DFT results

PbZnSTe [I-4m2] was studied in r2SCAN, where its density equals 6.851 g/cm³, its mean distance to the nearest neighbour equals 2.644 Å, its lattice constant a equals 6.124 Å, its lattice constant c equals 11.17 Å and its mean distance from the Zn site to its 6 nearest neighbours equals 2.885 Å. Within r2SCAN, strontium bismuth tantalum oxide (Sr$_{2}$BiTaO$_{6}$) [Fm$\bar{3}$m] is found to have a density of 7.109 g/cm³, a mean distance to the nearest neighbour of 2.215 Å, a lattice constant a of 8.517 Å and a mean distance from the Bi site to its 6 nearest neighbours of 2.281 Å. Within r2SCAN, the Ag-Sc-In-Al compound AgScInAl [Pmmm] is found to have a density of 6.323 g/cm³, a mean distance to the nearest neighbour of 3.002 Å, a lattice constant a of 4.244 Å, a lattice constant b of 4.248 Å, a lattice constant c of 4.293 Å and a mean distance from the Ag site to its 12 nearest neighbours of 3.013 Å. Within r2SCAN, nickel copper antimonide (Ni$_{5}$CuSb$_{2}$) [R3m] (ordering with R3m symmetry, 25% of pairs unlike) is found to have a density of 9.153 g/cm³, a mean distance to the nearest neighbour of 2.474 Å, a lattice constant a of 4.065 Å and a lattice constant c of 45.67 Å. Within PBEsol, gadolinium silver sulfide (GdAgS$_{2}$) [R$\bar{3}$m] is found to have a density of 6.661 g/cm³, a mean distance to the nearest neighbour of 2.746 Å, a lattice constant a of 4.027 Å, a lattice constant c of 17.54 Å and a mean distance from the Ag site to its 6 nearest neighbours of 2.745 Å. NiAs-type titanium monoantimonide was studied in r2SCAN, where its density equals 6.393 g/cm³, its mean distance to the nearest neighbour equals 2.807 Å, its lattice constant a equals 4.062 Å, its lattice constant c equals 6.166 Å and its mean distance from the Sb site to its 6 nearest neighbours equals 2.807 Å. In the lab, it shows a = 4.115, c = 6.264 Å (B8_1). Within r2SCAN, B$_{6}$NAs$_{5}$ [Pmm2] is found to have a density of 5.088 g/cm³, a mean distance to the nearest neighbour of 1.906 Å, a lattice constant a of 3.285 Å, a lattice constant b of 9.823 Å, a lattice constant c of 4.587 Å and a mean distance from the As site to its 4 nearest neighbours of 2.058 Å. Within PBEsol, Ba2NiAl [R3m] is found to have a density of 4.310 g/cm³, a mean distance to the nearest neighbour of 2.904 Å, a lattice constant a of 4.314 Å, a lattice constant c of 25.84 Å and a mean distance from the Ni site to its 3 nearest neighbours of 2.491 Å.